{"formula": "KAcTe₂", "sg": "P6₃/mmc, no. 194", "xc": "DFT (PBEsol)", "minimum optical phonon frequency ω_min at the Γ point (imaginary modes negative) [cm-1]": 22.19, "mean high-frequency relative permittivity": 6.005, "polarization-averaged long-wavelength refractive index": 2.450, "birefringence n_∥ − n_⊥ relative to the optic axis": -0.294}
{"formula": "Hf4FeNi", "sg": "P4/mmm", "xc": "PET-OMat-S (machine-learned potential)", "minimum optical phonon frequency ω_min at the Γ point (imaginary modes negative) [cm-1]": 41.81}
{"formula": "P₂O₂Te", "sg": "I4/mmm, no. 139", "xc": "r2SCAN meta-GGA", "minimum optical phonon frequency ω_min at the Γ point (imaginary modes negative) [cm-1]": -442.1}
{"formula": "MnCo₂Sn₃", "sg": "Cmmm, no. 65", "case": "+1% biaxial strain in the (100) plane", "xc": "DFT (PBEsol)", "minimum optical phonon frequency ω_min at the Γ point (imaginary modes negative) [cm-1]": 86.99}
{"formula": "KCdSbCl₆", "sg": "P312, no. 149", "case": "-2% biaxial strain in the (0001) plane", "xc": "HSE06 hybrid DFT", "minimum optical phonon frequency ω_min at the Γ point (imaginary modes negative) [cm-1]": 32.77}
{"formula": "Ni₃Pd", "sg": "I4/mmm, no. 139", "case": "on the lattice of Pt3Pd", "xc": "HSE06 hybrid DFT", "remark": "doubtful: the run may have ended in a false, metastable or unconverged electronic or spin state", "minimum optical phonon frequency ω_min at the Γ point (imaginary modes negative) [cm-1]": 107.3}
{"formula": "AgCuCdSiSe₄", "sg": "I4̄, no. 82", "xc": "r2SCAN meta-GGA", "minimum optical phonon frequency ω_min at the Γ point (imaginary modes negative) [cm-1]": 34.97}
{"formula": "La₂N", "sg": "P4/mmm, no. 123", "xc": "SevenNet-0 (machine-learned potential)", "minimum optical phonon frequency ω_min at the Γ point (imaginary modes negative) [cm-1]": 59.82}
{"formula": "B1 indium mononitride", "case": "+6.75% shear strain between [110] and [001]", "xc": "GFN1-xTB (tight binding)", "minimum optical phonon frequency ω_min at the Γ point (imaginary modes negative) [cm-1]": 250.0}
{"formula": "AgCu₅", "sg": "P4/mmm, no. 123", "case": "-0.75% uniaxial strain along [110]", "xc": "r2SCAN meta-GGA", "minimum optical phonon frequency ω_min at the Γ point (imaginary modes negative) [cm-1]": 77.92}
{"formula": "boron monoselenide (BSe)", "sg": "R3̄m, no. 166", "xc": "rev-vdW-DF2", "minimum optical phonon frequency ω_min at the Γ point (imaginary modes negative) [cm-1]": 126.7}
{"formula": "CaMgS₂", "sg": "P4/mmm, no. 123", "xc": "PBEsol+SOC", "minimum optical phonon frequency ω_min at the Γ point (imaginary modes negative) [cm-1]": 113.1}
{"formula": "ordered In₀.₂₅Ga₀.₂₅Al₀.₅N", "sg": "C2/m, no. 12", "case": "at 4 GPa", "xc": "DFT (PBEsol)", "minimum optical phonon frequency ω_min at the Γ point (imaginary modes negative) [cm-1]": 148.3}
{"formula": "BaRaCaSeO₆", "sg": "F4̄3m, no. 216", "xc": "PET-MAD-S 1.6 (machine-learned potential)", "minimum optical phonon frequency ω_min at the Γ point (imaginary modes negative) [cm-1]": 104.0}
{"formula": "BeMg4SSe4", "sg": "R3m", "xc": "r2SCAN meta-GGA", "minimum optical phonon frequency ω_min at the Γ point (imaginary modes negative) [cm-1]": 37.14}
{"formula": "Ru₂Al₃", "sg": "I4/mmm, no. 139", "xc": "HSE06 hybrid DFT", "minimum optical phonon frequency ω_min at the Γ point (imaginary modes negative) [cm-1]": 151.5}
{"formula": "ordered In₀.₄Ga₀.₆N", "sg": "I4̄m2, no. 119", "xc": "DFT (PBEsol)", "minimum optical phonon frequency ω_min at the Γ point (imaginary modes negative) [cm-1]": 85.33, "lattice thermal conductivity at 300 K, averaged over x, y and z [W/m·K]": 74.74, "in-plane (⊥ c) lattice thermal conductivity at 300 K [W/m·K]": 88.67, "average κ_L at 300 K (isotopically pure) [W/m·K]": 81.52}
{"formula": "W₈Hg", "sg": "I4/mmm, no. 139", "case": "+1.2% uniaxial strain along [001]", "xc": "DFT (PBEsol)", "minimum optical phonon frequency ω_min at the Γ point (imaginary modes negative) [cm-1]": 65.15}
{"formula": "niobium(II) oxide (NbO)", "sg": "Pm3̄m, no. 221", "case": "+1% biaxial strain in the (110) plane", "xc": "HSE06 hybrid DFT", "minimum optical phonon frequency ω_min at the Γ point (imaginary modes negative) [cm-1]": 123.0}
{"formula": "vanadium digermanide (VGe₂)", "sg": "I4/mmm, no. 139", "xc": "HISS+SOC", "minimum optical phonon frequency ω_min at the Γ point (imaginary modes negative) [cm-1]": 166.6}
{"formula": "ZrIrCu", "sg": "Cmcm, no. 63", "case": "at 5 GPa", "xc": "DFT (PBEsol)", "minimum optical phonon frequency ω_min at the Γ point (imaginary modes negative) [cm-1]": 94.27}
{"formula": "Cr₂Mn₃Al", "sg": "P4/mmm, no. 123", "case": "+3% biaxial strain in the (001) plane", "xc": "DFT (PBEsol)", "minimum optical phonon frequency ω_min at the Γ point (imaginary modes negative) [cm-1]": 66.82}
{"formula": "NbWRuC₃", "sg": "Amm2, no. 38", "xc": "DFT (PBEsol)", "minimum optical phonon frequency ω_min at the Γ point (imaginary modes negative) [cm-1]": 142.0, "e-ph coupling constant": 0.425, "electron MFP at 300 K [nm]": 5.362}
{"formula": "NbIrAl₂", "sg": "P4/mmm, no. 123", "xc": "DFT-LDA", "minimum optical phonon frequency ω_min at the Γ point (imaginary modes negative) [cm-1]": 130.5}
{"formula": "SnSi4C2Ge3", "sg": "Imm2", "xc": "r2SCAN meta-GGA", "minimum optical phonon frequency ω_min at the Γ point (imaginary modes negative) [cm-1]": 51.08}
{"formula": "1T-platinum disulphide", "sg": "P3̄m1, no. 164", "case": "+1.5% biaxial strain in the (10-10) plane", "xc": "DFT-LDA", "minimum optical phonon frequency ω_min at the Γ point (imaginary modes negative) [cm-1]": 291.1}
{"formula": "ordered Cd₀.₄Zn₀.₆S₀.₄Te₀.₆", "sg": "R3m, no. 160", "case": "+0.8% biaxial strain in the (0001) plane", "xc": "PET-OMat-S+D3(BJ) (machine-learned potential)", "minimum optical phonon frequency ω_min at the Γ point (imaginary modes negative) [cm-1]": 24.98}
{"formula": "Pt₂CuAl", "sg": "I4/mmm, no. 139", "xc": "r2SCAN meta-GGA", "minimum optical phonon frequency ω_min at the Γ point (imaginary modes negative) [cm-1]": 95.82}
{"formula": "Zr₂InSn", "sg": "P4/mmm, no. 123", "xc": "DFT (PBEsol)", "minimum optical phonon frequency ω_min at the Γ point (imaginary modes negative) [cm-1]": 89.51, "ab-plane electron-phonon resistivity at 300 K [micro-ohm cm]": 14.60, "phonon-limited resistivity along the c axis at 300 K [micro-ohm cm]": 37.43, "e-ph coupling constant": 0.394, "electron MFP at 300 K [nm]": 7.358}
{"formula": "SnFe₃Ge₂", "sg": "P6/mmm, no. 191", "case": "-1.5% uniaxial strain along [11-20]", "xc": "HSE06 hybrid DFT", "minimum optical phonon frequency ω_min at the Γ point (imaginary modes negative) [cm-1]": 56.19}
{"formula": "BaAgBi", "sg": "P6₃/mmc, no. 194", "xc": "DFT (PBEsol)", "minimum optical phonon frequency ω_min at the Γ point (imaginary modes negative) [cm-1]": 27.99}
{"formula": "HfNiSi₂", "sg": "Pmn2₁, no. 31", "xc": "DFT (PBEsol)", "minimum optical phonon frequency ω_min at the Γ point (imaginary modes negative) [cm-1]": 91.95, "e-ph coupling constant": 0.331, "electron MFP at 300 K [nm]": 6.881}